formula & space group & system & theory & remark & result \\
\hline
MgO & I4/mmm & neutral Mg vacancy, under -1.2% of biaxial strain in the (001) plane, 32-atom cell & GGA-PBE & - & mean outward shift of the defect site's first shell of neighbours 0.097 Å; largest shift of a host atom 0.115 Å \\
NaNO2 (110) & Imm2 & 14.8 Å film & r²SCAN & - & mean distance to the nearest neighbour 1.550 Å; distance between the film's outermost nuclei 12.76 Å; shortest distance between two atoms 1.257 Å \\
InGaS2 & P63mc & - & r2SCAN+D3(BJ) & - & formation energy -0.76 eV per atom \\
MnCoNi2 & Pmmm & - & MEAM (force field) & without LO-TO splitting & highest zone-center phonon frequency 292 cm⁻¹ \\